Calculated properties

* Rh2PdCu9 in P4/mmm, nickel on the copper site (site 3 of 4), 1 out of 36: HSEsol electronic DOS in a window of about ±0.4 eV centered on the Fermi energy 0.441 states/eV per atom
* Ga3Al3As4Sb2 in Pmm2, neutral gallium on the antimony site (site 2 of 2), supercell size: 24 atoms, reference: pure elements: r2SCAN+rVV10 (remark: doubtful: it includes the strain energy of another functional's geometry) defect formation enthalpy ΔH_f 1.67 eV
* MnFeAl4 in P4/mmm: PBEsol+DMFT largest lasting magnetic moment of any d shell in the paramagnetic regime 1.048 μB, instantaneous d-shell moment (maximum over sites) 2.086 μB, m*/m_band 2.203
* YPo(001) slab in Fm-3m, thickness t = 12.5 Å: r2SCAN meta-GGA surface energy per unit area 0.07 J m-2
* aluminium niobate in C2/c: DFT (PBEsol) (remark: without LO-TO splitting) highest optical phonon frequency at Γ 776 cm^-1
* KInGe2O6 in C2/c: DFT (PBEsol) formation energy per atom -1.77 eV/atom
* Pt2STe3 in C2/m, sheet, 1 layer: DFT-LDA theoretical minimum direct energy gap 0.597 eV
* BaBi2O6 in P-31m: mBEEF electron effective mass m* 0.49 m₀
* Hf4ZnInN2 in P-6m2, neutral hafnium on the indium site, 32-atom supercell: r2SCAN meta-GGA average outward displacement of the defect's nearest neighbors 0.011 Å, largest host-atom relaxation distance 0.051 Å
* CaRuSn, (100) film, around 9 Å in thickness, indices relative to the ordered structure's axes, outermost Ca exchanged for Y: rev-vdW-DF2 work function φ 4.04 eV
* plutonium(III) hydride in P63/mmc, hafnium on the plutonium site, 1 out of 6: DFT (PBEsol) (remark: not the ground state) ΔE_sub -0.26 eV
* rutile iridium dioxide, beryllium on the iridium site, 1 out of 8: BEEF-vdW electronic DOS in a window of about ±0.4 eV centered on the Fermi energy 0.482 states/eV per atom
* RbCl3 in P-1, selenium on the chlorine site (site 2 of 3), 1 out of 18: r2SCAN meta-GGA theoretical largest gap near E_F 0.903 eV, theoretical energy gap between occupied and unoccupied states 0.903 eV
* orthorhombic perovskite SrNbO3(100) slab, thickness t = 11.3 Å: r2SCAN meta-GGA surface energy per unit area 1.44 J m-2
* InSbS in C2/m, sheet, layer count 4: DFT-LDA electron effective mass m* 0.17 m₀
* BeAg2SnTe4(100) slab in I-42m, thickness t = 15.1 Å: SOGGA (remark: doubtful: it includes the strain energy of another functional's geometry) surface energy per unit area 0.49 J m-2
* MgPb2S2Se(10-10) slab in P-3m1, thickness t = 14.0 Å: r2SCAN+rVV10 valence band maximum below the vacuum level 4.83 eV
* Sc3RhPt3 in R-3, gold on the rhodium site (14-fold site), 1 out of 4: HSE12s electronic DOS in a window of about ±0.4 eV centered on the Fermi energy 0.393 states/eV per atom
* Ti3V2N4(001) slab in C2/m, thickness t = 18.6 Å: HSE06 hybrid DFT theoretical VBM–CBM gap 0.00 eV
* Li4CaSc3 in Cmmm: HSE06 hybrid DFT electronic DOS in a window of about ±0.4 eV centered on the Fermi energy 0.877 states/eV per atom, VRH shear modulus G 14.52 GPa, aggregate Young's modulus Y (VRH) 37.62 GPa, highest phonon frequency at q = 0 for the cell used in the calculation 355.2 cm^-1, isotropic Poisson ratio (VRH) 0.296, v_L (polycrystal) 5.272 km/s
* GaGe2Bi, (110) film, roughly 8 Å in thickness, outermost Bi sites occupied by Sb: DFT (PBEsol) electronic DOS in a window of about ±0.2 eV centered on the Fermi energy 0.235 states/eV per atom
* Hf3Ti2N5 in I4/mmm, (001) surface, 11.0 Å film: PET-OMAD-S (machine-learned potential) surface energy per unit area 1.16 J m-2
* cubic perovskite barium tin oxide, silicon on the tin site, 1 out of 8: HSE06 hybrid DFT (remark: doubtful: it includes the strain energy of another functional's geometry) ΔE_sub -1.50 eV
* Ca2PbBr6 in P-31m, (10-10) surface, 18.9 Å film: PET-OMat-S+D3(BJ) (machine-learned potential) surface energy per unit area 0.41 J m-2
* Hf2VN3 in P-3m1: HSE06 hybrid DFT (remark: doubtful: it includes the strain energy of another functional's geometry) formation energy per atom -1.48 eV/atom
* LaAuZnAs2(11-20) slab in P3m1, thickness t = 8.6 Å: r2SCAN meta-GGA surface energy per unit area 0.67 J m-2
* PtPdAgGa in P4mm: HSEsol electronic DOS in a window of about ±0.4 eV centered on the Fermi energy 0.198 states/eV per atom
* Pt4NiAl2Co3 in Amm2: PET-OMat-S (machine-learned potential) (remark: doubtful: the cell and its end members may not have kept one structure) energy relative to the composition-weighted average of Pt4NiAl5 and Pt4NiCo5 in their Cmmm forms -41.20 meV atom⁻¹
* germanium(IV) selenide in I-42d, bismuth on the germanium site, 1 out of 16: r2SCAN+D3(BJ) cell spin magnetic moment 1 μB, largest atomic spin magnetic moment 0.137 μB
* Ba2SnTiO6 in Fm-3m, neutral oxygen monovacancy, supercell size: 40 atoms, reference: pure elements: MACE-MPA-0+D3(BJ) (machine-learned potential) defect formation enthalpy ΔH_f 4.33 eV
* IrAsTe(001) slab in P213, thickness t = 15.4 Å: BLYP electron affinity 4.19 eV
* BeHgZnTe3 in Imm2: r2SCAN meta-GGA direction-averaged hole mass m_h (harmonic mean) 0.207 m₀